Relaxed structures from a DFT study of interstitial Cu at the Frank partial of vacancy type in Si (Fd-3m)

They can include metastable forms and reference structures, such as a clean host or a free molecule. Learned potentials proposed many of the starting structures, and made any amorphous part.

The defect in the dipole's cell (CuSi616, charge -1, net moment 0.9 μB), relaxed in r2SCAN:
617
Lattice="21.269 -20.057 -2.2998 19.0102 20.057 1.6686 0 0 15.3992" pbc="T T T"
Si 31.863 -7.061 -0.563
Si 34.039 -6.055 -0.593
Si 34.055 -3.662 -0.622
Si 29.588 -3.242 -0.628
Si 36.286 -2.792 -0.628
Si 22.992 -13.388 -0.358
Si 23.023 -11.037 -0.363
Si 29.715 -10.602 -0.45
Si 25.251 -10.171 -0.395
Si 25.283 -7.815 -0.397
Si 20.738 -7.294 -0.356
Si 27.473 -6.825 -0.441
Si 20.735 -4.985 -0.352
Si 27.494 -4.456 -0.427
Si 22.938 -4.206 -0.365
Si 18.6 -1.134 -0.366
Si 18.438 -17.277 -0.338
Si 20.71 -16.524 -0.344
Si 20.736 -14.174 -0.337
Si 16.178 -13.318 -0.298
Si 16.193 -10.954 -0.288
Si 18.477 -10.339 -0.325
Si 18.497 -8.019 -0.332
Si 14.015 -6.875 -0.285
Si 14.035 -4.542 -0.321
Si 16.342 -4.167 -0.34
Si 22.771 -1.922 -0.297
Si 11.756 -9.702 -0.187
Si 11.726 -7.319 -0.153
Si 24.886 -1.104 -0.226
Si 7.358 -6.043 -0.071
Si 24.893 1.166 -0.142
Si 7.391 -3.628 -0.032
Si 9.661 -2.882 -0.039
Si 2.821 -0.38 0.047
Si 27.196 1.401 0.018
Si 7.312 0.441 0.137
Si 9.548 -0.347 0.25
Si 30.774 0.315 1.074
Si 33.005 -0.437 1.176
Si 30.742 -3.909 1.318
Si 32.92 -2.875 1.298
Si 13.181 -1.364 1.283
Si 39.707 -0.379 1.306
Si 37.462 0.395 1.279
Si 30.724 -6.335 1.367
Si 15.46 -1.136 1.437
Si 30.62 2.945 1.379
Si 32.893 3.661 1.35
Si 32.913 6.078 1.406
Si 26.367 -13.259 1.539
Si 26.396 -10.885 1.525
Si 28.578 -9.888 1.483
Si 28.615 -7.501 1.475
Si 24.124 -7.141 1.536
Si 26.316 -3.867 1.525
Si 15.436 1.129 1.532
Si 28.543 7.415 1.524
Si 21.86 -17.286 1.578
Si 24.118 -16.489 1.573
Si 17.312 -14.122 1.617
Si 24.139 -14.127 1.564
Si 19.59 -13.422 1.592
Si 19.619 -11.083 1.594
Si 21.874 -10.317 1.566
Si 15.102 -10.091 1.646
Si 21.896 -7.983 1.564
Si 15.103 -7.746 1.633
Si 17.394 -7.24 1.596
Si 17.419 -4.942 1.585
Si 24.125 -4.812 1.55
Si 19.639 -4.224 1.576
Si 12.964 -3.651 1.602
Si 19.615 -1.918 1.566
Si 21.759 -1.146 1.624
Si 17.545 1.95 1.603
Si 26.265 6.922 1.619
Si 28.512 9.782 1.551
Si 24.082 10.986 1.621
Si 24.095 13.347 1.631
Si 12.828 -10.643 1.717
Si 26.081 -1.577 1.705
Si 21.727 1.154 1.668
Si 17.362 4.229 1.678
Si 23.952 4.196 1.659
Si 12.774 4.421 1.74
Si 26.253 4.588 1.653
Si 19.562 5.007 1.667
Si 19.55 7.314 1.674
Si 14.992 7.807 1.712
Si 21.788 8.043 1.655
Si 15.024 10.166 1.711
Si 21.802 10.362 1.651
Si 17.252 11.042 1.683
Si 17.282 13.394 1.679
Si 19.537 14.187 1.663
Si 19.565 16.538 1.669
Si 21.838 17.294 1.665
Si 8.407 -6.976 1.846
Si 10.655 -6.361 1.795
Si 10.659 -3.945 1.846
Si 23.875 1.923 1.764
Si 12.802 6.798 1.752
Si 10.565 10.593 1.763
Si 3.978 -3.549 1.916
Si 6.247 -2.796 1.909
Si 3.994 2.801 1.947
Si 10.694 3.145 1.936
Si 6.229 3.66 1.938
Si 6.239 6.053 1.911
Si 8.418 7.052 1.877
Si 6.195 -0.385 2.037
Si 27.692 0.131 2.008
Si 3.958 0.409 1.984
Si 10.567 0.681 2.231
Si 29.718 -0.679 2.932
Si 34.092 0.404 3.138
Si 34.053 -3.655 3.229
Si 29.587 -3.153 3.227
Si 36.286 -2.789 3.223
Si 36.326 -0.395 3.191
Si 12.608 -0.116 3.15
Si 31.867 -7.063 3.29
Si 34.04 -6.051 3.256
Si 34.025 2.819 3.265
Si 36.295 3.57 3.26
Si 29.618 4 3.345
Si 31.861 7.026 3.35
Si 29.717 -10.603 3.401
Si 27.478 -6.806 3.411
Si 27.512 -4.43 3.424
Si 16.457 -1.899 3.382
Si 29.611 6.419 3.405
Si 18.434 -17.276 3.511
Si 20.708 -16.523 3.505
Si 20.736 -14.173 3.513
Si 22.993 -13.385 3.492
Si 23.025 -11.034 3.486
Si 18.475 -10.342 3.525
Si 25.254 -10.164 3.455
Si 18.494 -8.023 3.517
Si 25.288 -7.806 3.454
Si 20.734 -7.299 3.494
Si 20.729 -4.991 3.498
Si 14.034 -4.544 3.528
Si 16.341 -4.168 3.509
Si 22.93 -4.216 3.485
Si 18.6 -1.135 3.482
Si 18.559 1.165 3.527
Si 14.227 1.585 3.452
Si 25.177 7.783 3.549
Si 25.173 10.128 3.54
Si 27.441 10.702 3.487
Si 16.177 -13.322 3.551
Si 16.192 -10.959 3.561
Si 14.014 -6.878 3.564
Si 22.761 -1.936 3.553
Si 24.87 -1.115 3.623
Si 20.704 1.937 3.584
Si 27.321 3.682 3.573
Si 13.976 3.869 3.64
Si 20.657 4.243 3.588
Si 16.165 4.82 3.613
Si 22.873 4.966 3.584
Si 16.16 7.147 3.629
Si 22.89 7.265 3.577
Si 18.386 7.996 3.604
Si 18.404 10.328 3.604
Si 13.883 10.884 3.642
Si 20.657 11.101 3.581
Si 13.912 13.26 3.63
Si 20.683 13.44 3.584
Si 16.137 14.136 3.607
Si 22.96 14.145 3.564
Si 16.16 16.499 3.599
Si 18.416 17.301 3.596
Si 11.755 -9.711 3.66
Si 11.724 -7.325 3.694
Si 24.848 1.152 3.718
Si 11.666 7.491 3.689
Si 11.704 9.879 3.682
Si 7.357 -6.036 3.782
Si 7.39 -3.624 3.821
Si 9.661 -2.879 3.812
Si 9.56 6.32 3.801
Si 2.82 -0.379 3.897
Si 0.574 0.394 3.87
Si 27.125 1.387 3.874
Si 7.366 2.877 3.867
Si 9.547 3.892 3.854
Si 7.313 0.442 3.987
Si 9.548 -0.346 4.101
Si 30.736 0.366 4.91
Si 32.969 -0.428 5.032
Si 32.916 -2.867 5.147
Si 13.182 -1.364 5.133
Si 37.459 0.396 5.129
Si 30.725 -6.325 5.212
Si 30.739 -3.896 5.156
Si 39.705 -0.378 5.155
Si 30.616 2.906 5.219
Si 32.884 3.654 5.21
Si 28.579 -9.884 5.331
Si 28.619 -7.496 5.323
Si 15.46 -1.137 5.286
Si 32.913 6.073 5.256
Si 21.859 -17.285 5.428
Si 24.117 -16.488 5.422
Si 24.139 -14.126 5.414
Si 19.589 -13.423 5.443
Si 26.368 -13.257 5.388
Si 19.618 -11.084 5.444
Si 26.397 -10.882 5.374
Si 21.874 -10.317 5.416
Si 21.896 -7.984 5.414
Si 17.392 -7.243 5.445
Si 24.123 -7.14 5.386
Si 17.416 -4.945 5.435
Si 24.125 -4.812 5.399
Si 19.635 -4.227 5.426
Si 26.315 -3.863 5.372
Si 19.611 -1.921 5.416
Si 15.44 1.128 5.379
Si 17.55 1.949 5.45
Si 28.552 7.371 5.352
Si 28.515 9.754 5.387
Si 17.311 -14.125 5.468
Si 15.101 -10.095 5.495
Si 15.101 -7.75 5.482
Si 12.964 -3.651 5.451
Si 21.754 -1.149 5.474
Si 21.705 1.151 5.524
Si 17.362 4.228 5.527
Si 23.951 4.189 5.508
Si 26.254 4.574 5.496
Si 19.562 5.006 5.517
Si 26.266 6.909 5.465
Si 19.55 7.313 5.524
Si 21.788 8.042 5.506
Si 21.801 10.361 5.501
Si 17.252 11.042 5.533
Si 24.082 10.986 5.472
Si 24.095 13.348 5.482
Si 17.282 13.395 5.529
Si 19.536 14.188 5.513
Si 19.565 16.538 5.519
Si 21.837 17.294 5.515
Si 12.828 -10.648 5.566
Si 10.656 -6.365 5.643
Si 26.075 -1.574 5.553
Si 23.846 1.917 5.621
Si 12.775 4.42 5.59
Si 12.802 6.797 5.602
Si 14.992 7.806 5.562
Si 15.024 10.165 5.562
Si 10.567 10.592 5.614
Si 8.409 -6.987 5.688
Si 10.659 -3.948 5.694
Si 8.418 7.051 5.728
Si 3.977 -3.547 5.765
Si 6.246 -2.793 5.76
Si 3.958 0.41 5.834
Si 3.994 2.802 5.798
Si 10.693 3.145 5.786
Si 6.229 3.66 5.789
Si 6.239 6.053 5.761
Si 6.195 -0.383 5.888
Si 27.69 0.131 5.853
Si 10.569 0.681 6.081
Si 29.722 -0.676 6.779
Si 36.319 -0.394 7.04
Si 12.611 -0.114 7
Si 34.083 0.402 6.985
Si 31.865 -7.061 7.134
Si 34.039 -6.049 7.104
Si 34.051 -3.654 7.076
Si 29.596 -3.147 7.072
Si 36.284 -2.789 7.072
Si 34.024 2.816 7.119
Si 36.294 3.567 7.113
Si 29.716 -10.603 7.249
Si 16.456 -1.9 7.232
Si 29.626 3.974 7.191
Si 29.616 6.397 7.249
Si 31.861 7.019 7.201
Si 22.993 -13.385 7.342
Si 23.026 -11.033 7.336
Si 25.255 -10.162 7.304
Si 25.291 -7.803 7.302
Si 20.733 -7.3 7.344
Si 27.482 -6.8 7.259
Si 20.728 -4.993 7.347
Si 27.515 -4.422 7.271
Si 22.929 -4.218 7.334
Si 18.598 -1.136 7.332
Si 14.232 1.585 7.3
Si 27.444 10.684 7.326
Si 18.434 -17.277 7.362
Si 20.708 -16.524 7.356
Si 20.736 -14.173 7.363
Si 16.175 -13.325 7.403
Si 16.191 -10.962 7.411
Si 18.474 -10.343 7.374
Si 18.492 -8.024 7.367
Si 14.013 -6.88 7.413
Si 14.033 -4.546 7.377
Si 16.339 -4.169 7.359
Si 22.757 -1.937 7.403
Si 18.549 1.164 7.382
Si 20.692 1.935 7.441
Si 27.323 3.676 7.42
Si 20.656 4.242 7.438
Si 22.873 4.962 7.433
Si 22.891 7.262 7.427
Si 25.179 7.776 7.396
Si 25.173 10.122 7.387
Si 20.657 11.101 7.43
Si 20.683 13.44 7.433
Si 22.959 14.146 7.413
Si 16.159 16.5 7.449
Si 18.415 17.301 7.446
Si 11.755 -9.714 7.51
Si 11.724 -7.327 7.543
Si 24.865 -1.117 7.472
Si 13.976 3.868 7.489
Si 16.166 4.819 7.463
Si 16.161 7.146 7.479
Si 11.666 7.489 7.54
Si 18.387 7.995 7.453
Si 11.705 9.877 7.532
Si 18.404 10.328 7.453
Si 13.882 10.885 7.491
Si 13.911 13.261 7.479
Si 16.137 14.136 7.457
Si 7.358 -6.041 7.626
Si 24.839 1.15 7.566
Si 7.39 -3.627 7.666
Si 9.661 -2.881 7.659
Si 2.82 -0.379 7.747
Si 0.574 0.394 7.719
Si 27.115 1.384 7.717
Si 7.365 2.876 7.717
Si 9.548 3.891 7.704
Si 9.56 6.319 7.651
Si 7.313 0.442 7.837
Si 9.548 -0.346 7.949
Si 30.732 0.357 8.761
Si 32.967 -0.432 8.883
Si 30.742 -3.902 9.001
Si 32.917 -2.871 8.998
Si 13.182 -1.364 8.982
Si 39.705 -0.378 9.004
Si 37.458 0.395 8.977
Si 30.725 -6.329 9.058
Si 15.461 -1.136 9.137
Si 30.614 2.887 9.075
Si 32.879 3.646 9.064
Si 32.91 6.067 9.11
Si 26.367 -13.258 9.238
Si 26.397 -10.883 9.223
Si 28.578 -9.886 9.18
Si 28.618 -7.498 9.17
Si 24.123 -7.14 9.235
Si 24.125 -4.812 9.248
Si 26.316 -3.865 9.219
Si 15.438 1.129 9.233
Si 28.553 7.36 9.2
Si 28.517 9.746 9.232
Si 21.86 -17.286 9.277
Si 24.119 -16.489 9.272
Si 17.309 -14.125 9.319
Si 24.139 -14.127 9.263
Si 19.588 -13.424 9.293
Si 19.618 -11.085 9.294
Si 21.873 -10.317 9.266
Si 15.1 -10.096 9.345
Si 21.895 -7.984 9.263
Si 15.101 -7.75 9.332
Si 17.391 -7.243 9.295
Si 17.416 -4.945 9.284
Si 19.635 -4.227 9.276
Si 12.964 -3.651 9.3
Si 19.611 -1.921 9.267
Si 21.753 -1.15 9.325
Si 17.547 1.95 9.305
Si 26.256 4.569 9.344
Si 26.266 6.904 9.315
Si 21.802 10.361 9.35
Si 24.082 10.985 9.318
Si 24.095 13.347 9.329
Si 12.827 -10.649 9.418
Si 26.072 -1.577 9.401
Si 21.704 1.151 9.376
Si 17.362 4.228 9.378
Si 23.951 4.186 9.357
Si 12.775 4.42 9.439
Si 19.562 5.006 9.367
Si 19.55 7.313 9.374
Si 14.992 7.806 9.411
Si 21.788 8.041 9.354
Si 15.025 10.165 9.41
Si 17.252 11.042 9.382
Si 17.282 13.394 9.378
Si 19.536 14.188 9.362
Si 19.565 16.538 9.368
Si 21.837 17.295 9.365
Si 8.409 -6.985 9.534
Si 10.656 -6.365 9.493
Si 10.66 -3.947 9.543
Si 23.847 1.914 9.473
Si 12.803 6.796 9.451
Si 10.566 10.593 9.462
Si 3.978 -3.549 9.614
Si 6.247 -2.797 9.607
Si 3.993 2.801 9.646
Si 10.694 3.144 9.636
Si 6.229 3.66 9.638
Si 6.239 6.053 9.611
Si 8.418 7.051 9.576
Si 6.196 -0.385 9.736
Si 27.686 0.129 9.694
Si 3.959 0.409 9.683
Si 10.569 0.68 9.93
Si 29.703 -0.703 10.616
Si 12.609 -0.117 10.85
Si 34.089 0.398 10.83
Si 34.055 -3.659 10.924
Si 29.588 -3.167 10.915
Si 36.287 -2.792 10.921
Si 36.323 -0.398 10.889
Si 31.867 -7.065 10.98
Si 34.04 -6.053 10.953
Si 34.024 2.809 10.969
Si 36.293 3.566 10.963
Si 29.616 3.975 11.037
Si 29.717 -10.603 11.098
Si 27.478 -6.809 11.107
Si 27.511 -4.435 11.118
Si 16.457 -1.899 11.083
Si 29.611 6.401 11.106
Si 31.858 7.018 11.052
Si 18.438 -17.278 11.21
Si 20.71 -16.524 11.205
Si 20.737 -14.174 11.212
Si 22.993 -13.386 11.191
Si 23.024 -11.034 11.186
Si 18.474 -10.342 11.224
Si 25.254 -10.165 11.154
Si 18.493 -8.023 11.217
Si 25.287 -7.807 11.151
Si 20.733 -7.3 11.193
Si 20.729 -4.992 11.197
Si 14.034 -4.543 11.227
Si 16.341 -4.168 11.209
Si 22.93 -4.218 11.183
Si 18.6 -1.135 11.184
Si 18.554 1.165 11.234
Si 14.227 1.584 11.152
Si 25.178 7.78 11.243
Si 25.173 10.125 11.235
Si 27.444 10.687 11.17
Si 16.173 -13.322 11.253
Si 16.191 -10.959 11.262
Si 14.016 -6.877 11.263
Si 22.757 -1.937 11.254
Si 24.867 -1.12 11.323
Si 20.698 1.937 11.295
Si 27.317 3.673 11.273
Si 13.976 3.869 11.34
Si 20.657 4.243 11.288
Si 16.165 4.82 11.313
Si 22.874 4.964 11.281
Si 16.16 7.147 11.329
Si 22.891 7.263 11.276
Si 18.387 7.995 11.303
Si 18.404 10.328 11.303
Si 13.883 10.884 11.34
Si 20.657 11.1 11.28
Si 13.911 13.26 11.326
Si 20.683 13.439 11.283
Si 16.137 14.135 11.305
Si 22.96 14.145 11.262
Si 16.16 16.499 11.296
Si 18.416 17.301 11.295
Si 11.758 -9.707 11.359
Si 11.726 -7.323 11.393
Si 24.846 1.148 11.416
Si 11.667 7.489 11.388
Si 11.706 9.877 11.379
Si 7.358 -6.044 11.476
Si 7.391 -3.629 11.516
Si 9.662 -2.882 11.51
Si 9.56 6.319 11.5
Si 2.82 -0.38 11.596
Si 0.574 0.393 11.569
Si 27.125 1.376 11.565
Si 7.366 2.876 11.566
Si 9.548 3.891 11.553
Si 7.313 0.441 11.686
Si 9.548 -0.347 11.798
Si 30.757 0.326 12.572
Si 32.991 -0.445 12.732
Si 30.747 -3.915 12.84
Si 32.924 -2.881 12.848
Si 13.182 -1.365 12.833
Si 37.461 0.394 12.825
Si 30.726 -6.339 12.905
Si 39.707 -0.379 12.854
Si 30.627 2.937 12.926
Si 32.896 3.657 12.918
Si 28.578 -9.888 13.029
Si 28.616 -7.502 13.019
Si 15.46 -1.137 12.987
Si 32.906 6.075 12.964
Si 28.546 7.391 13.042
Si 21.861 -17.286 13.127
Si 24.119 -16.49 13.121
Si 24.139 -14.128 13.113
Si 19.59 -13.423 13.142
Si 26.368 -13.259 13.087
Si 19.618 -11.084 13.144
Si 26.396 -10.884 13.073
Si 21.873 -10.318 13.116
Si 21.895 -7.985 13.113
Si 17.396 -7.238 13.145
Si 24.122 -7.143 13.085
Si 17.42 -4.94 13.134
Si 24.124 -4.815 13.098
Si 19.639 -4.223 13.126
Si 26.315 -3.874 13.067
Si 19.614 -1.917 13.118
Si 15.437 1.129 13.082
Si 28.517 9.764 13.079
Si 17.311 -14.123 13.168
Si 15.105 -10.085 13.196
Si 15.105 -7.742 13.183
Si 12.964 -3.651 13.151
Si 21.757 -1.145 13.175
Si 21.717 1.155 13.229
Si 17.545 1.95 13.154
Si 17.362 4.229 13.228
Si 23.954 4.194 13.207
Si 26.256 4.584 13.191
Si 19.562 5.007 13.217
Si 26.265 6.916 13.164
Si 19.55 7.313 13.224
Si 21.788 8.042 13.204
Si 21.802 10.361 13.2
Si 17.252 11.042 13.232
Si 24.083 10.985 13.169
Si 24.095 13.347 13.179
Si 17.281 13.394 13.228
Si 19.536 14.188 13.212
Si 19.565 16.538 13.218
Si 21.837 17.293 13.214
Si 12.831 -10.631 13.27
Si 10.656 -6.364 13.344
Si 26.073 -1.587 13.252
Si 23.863 1.921 13.324
Si 12.774 4.42 13.289
Si 12.802 6.798 13.301
Si 14.991 7.806 13.261
Si 15.024 10.166 13.26
Si 10.568 10.59 13.309
Si 8.41 -6.985 13.387
Si 10.66 -3.947 13.394
Si 8.418 7.051 13.426
Si 3.977 -3.549 13.464
Si 6.247 -2.797 13.458
Si 27.712 0.112 13.537
Si 3.959 0.408 13.533
Si 3.994 2.8 13.497
Si 10.693 3.144 13.485
Si 6.229 3.66 13.488
Si 6.24 6.052 13.46
Si 6.196 -0.386 13.586
Si 10.567 0.68 13.78
Si 29.739 -0.803 14.406
Si 36.33 -0.398 14.739
Si 12.608 -0.116 14.7
Si 34.099 0.403 14.674
Cu 29.79 1.612 14.728
Si 34.034 2.813 14.817
Si 36.301 3.568 14.812
Si 16.457 -1.898 14.932
Si 29.635 4.109 14.904
Si 31.867 7.043 14.903
Si 14.227 1.585 15.002
Si 29.601 6.513 14.974
Si 27.444 10.688 15.026
Si 18.553 1.166 15.082
Si 20.696 1.938 15.142
Si 27.335 3.73 15.127
Si 20.658 4.244 15.138
Si 22.874 4.966 15.132
Si 22.89 7.265 15.126
Si 25.178 7.781 15.095
Si 25.173 10.126 15.087
Si 20.657 11.1 15.13
Si 20.683 13.439 15.133
Si 22.96 14.145 15.112
Si 16.16 16.498 15.147
Si 18.416 17.3 15.145
Si 13.975 3.869 15.189
Si 16.165 4.82 15.163
Si 16.16 7.148 15.178
Si 11.665 7.491 15.239
Si 18.386 7.996 15.153
Si 11.704 9.879 15.231
Si 18.404 10.328 15.153
Si 13.882 10.884 15.191
Si 13.911 13.261 15.177
Si 16.137 14.135 15.156
Si 0.574 0.394 15.419
Si 7.365 2.875 15.416
Si 9.548 3.891 15.403
Si 9.56 6.32 15.35
